| crystal | space group | theory | net spin moment [Bohr magnetons per atom] |
|---|---|---|---|
| Ge₃SSe₂ | No. 12 | r2SCAN+rVV10 | 0.00 |
| I₃Y | No. 167 | DFT-r2SCAN | 0.00 |
| NaAlAs4 | Pnma | r2SCAN+rVV10 | 0.00 |
| Al2Ge3O9 | P2/m | DFT-HSE06 | 0.00 |
| Cu₇NaSe₈Ti₂ | No. 216 | DFT-HSE06 | 0.00 |
| Al₄Ge₃Os₈Si₆ | No. 9 | DFT-r2SCAN | 0.00 |
| NbO2 | C2/m | r2SCAN+rVV10 | 0.00 |
| N₅Ti₃ | No. 123 | DFT-r2SCAN | 0.00 |